Simulation summary

Within transition-state theory on rev-vdW-DF2//r2SCAN+rVV10, dichlorobis(cyclopentadienyl)hafnium adsorbed on a full inhibitor layer of acetylacetone (enol) (bound by Hacac + NH2* → C5H7O2* + NH3; 3.4 per nm²) on a-Si3N4 surface bearing 4.3 NH2 groups and 4.3 NH groups per nm² (slab cell with a surface area of 1.16 nm²) (remark: not checked against measurements; one patch of a glass that a learned potential made; the slab has a lower form; with estimated vibrations) is found to have an Arrhenius E_des for intact molecular desorption at 250 °C of 0.58 eV, a base-10 logarithm of the rate constant for desorption of the intact molecule in s⁻¹ at 150 °C of 10.7, a base-10 logarithm of the rate constant for desorption of the intact molecule in s⁻¹ at 250 °C of 12.0 and a base-10 logarithm of the rate constant for desorption of the intact molecule in s⁻¹ at 350 °C of 12.9.
MoOCl4 adsorbed on a full inhibitor layer of ethanol (bound by EtOH → C2H5O* + ½ H2; 6.7 per nm²) on clean W(110) surface (slab cell with a surface area of 1.48 nm²) was studied in transition-state theory on rev-vdW-DF2//r2SCAN+rVV10 (remark: not checked against measurements; each molecule is taken to wait as the bound ion; the adsorbed precursor is ionized, so this holds only at about one per cell; with estimated vibrations), where its Arrhenius E_des for intact molecular desorption at 400 °C equals 1.76 eV, its base-10 logarithm of the rate constant for desorption of the intact molecule in s⁻¹ at 250 °C equals -0.4, its base-10 logarithm of the rate constant for desorption of the intact molecule in s⁻¹ at 400 °C equals 3.4 and its base-10 logarithm of the rate constant for desorption of the intact molecule in s⁻¹ at 550 °C equals 5.8.